Simulation summary

According to HSE06 on r2SCAN geometries, an In atom (bonded to 6 O; 2.68 Å from the defect) at interstitial H (charge -1; as a hydroxyl; nearest metals In at 2.5 Å, In at 2.7 Å, In at 2.8 Å, In at 2.9 Å and In at 2.9 Å) in amorphous In2O3 (remark: such values missed their lab check, which had only other elements; a learned potential made the glass; it may ionize in a larger cell; metals trap two of the electrons, and in HSE06 such forms are almost never as stable as charge +1; includes a lasting rearrangement of the glass) has a quadrupole coupling C_Q of ¹¹⁵In of 365 MHz.